First-principles data

Ni1 Pt1 Te2 in R3m / PBE+D3(BJ) / density of states within about 0.2 eV of the Fermi level: 0.516 states/eV per atom / mean Fermi velocity: 7.048 10⁵ m/s
F3 Mo2 P3 in Cmmm, at a pressure of 3 GPa / r2SCAN+SOC / density of states within about 0.2 eV of the Fermi level: 0.380 states/eV per atom
S2 W1, two-dimensional (2D) nanosheet, uniaxial ε = +1.5% along the shortest lattice translation / DFT-LDA / density of states within about 0.2 eV of the Fermi level: 0.276 states/eV per atom
ordered Sn₀.₅Ge₀.₄Si₀.₁ in Cm, +3% [010] uniaxial strain / DFT (PBEsol) / density of states within about 0.2 eV of the Fermi level: 0.093 states/eV per atom / energy relative to the unstrained cell: 5.456 meV/atom / uniaxial stress, positive in tension: 2.101 GPa
C1 Mo1 Si1 in I4mm / WC / density of states within about 0.2 eV of the Fermi level: 0.412 states/eV per atom / mean Fermi velocity: 4.700 10⁵ m/s
Al3 Fe1 in Pm3̄m / DFT (r2SCAN) (remark: doubtful) / density of states within about 0.2 eV of the Fermi level: 0.636 states/eV per atom / mean Fermi velocity: 4.231 10⁵ m/s / shear modulus (Hill average): 78.85 GPa / Young's modulus (Hill average): 199.7 GPa / elastic constant C11: 210.5 GPa / elastic constant C12: 108.7 GPa [expt.: Al3 Fe1 (C2/m): Young's modulus = 130 GPa]
Al3 Ir2 Rh1 in P4/mmm / DFT (r2SCAN) (remark: doubtful) / density of states within about 0.2 eV of the Fermi level: 0.219 states/eV per atom
Co1 Ge2 Ni1 Si2 in R3̄m / DFT (PBEsol) / density of states within about 0.2 eV of the Fermi level: 0.207 states/eV per atom
Co3 Mn3 Sn2 in Amm2, -3% equibiaxial strain in (001) / DFT (PBE) / density of states within about 0.2 eV of the Fermi level: 1.169 states/eV per atom / spin polarisation near the Fermi level: -32.08 % / largest spin moment on one atom: 2.208 μB / energy relative to the unstrained cell: 13.91 meV/atom / mean in-plane stress, positive in tension: -5.385 GPa
L12 YPd₃ / DFT (PBEsol) / density of states within about 0.2 eV of the Fermi level: 0.534 states/eV per atom / mean Fermi velocity: 4.206 10⁵ m/s / shear modulus (Hill average): 64.11 GPa / Young's modulus (Hill average): 167.9 GPa / elastic constant C11: 208.1 GPa / elastic constant C12: 116.7 GPa
Hf1 N5 Ti2 Zr2 in Immm, +1% equibiaxial strain in (001) / DFT (PBE) / density of states within about 0.2 eV of the Fermi level: 0.388 states/eV per atom
Ag2 Cd1 in Fd3̄m / vdW-DF-cx / density of states within about 0.2 eV of the Fermi level: 0.325 states/eV per atom
Hf3Ge2 in P4/mbm, -3% biaxial strain in the (110) plane, other dimensions held / DFT (PBEsol) / density of states within about 0.2 eV of the Fermi level: 0.645 states/eV per atom / energy relative to the unstrained cell: 37.00 meV/atom / mean in-plane stress, positive in tension: -11.52 GPa
As2 Ni2 Sr1 in I4/mmm / DFT (r2SCAN) / density of states within about 0.2 eV of the Fermi level: 0.614 states/eV per atom
Re1 S6 W2, two-dimensional (2D) nanosheet / AM05 / density of states within about 0.2 eV of the Fermi level: 0.495 states/eV per atom
Au1 Cd2 Pb2 Pt1 in F222 / AM05 (remark: doubtful) / density of states within about 0.2 eV of the Fermi level: 0.467 states/eV per atom